Simulation summary

Formula	Space group	Functional	V/N [Å³/atom]
HfMn2Hg3	P4/mmm, no. 123	HSE06	19.7
Pd2AlSn	P21/c	CHGNet 0.3.0 (machine-learned potential)	17.9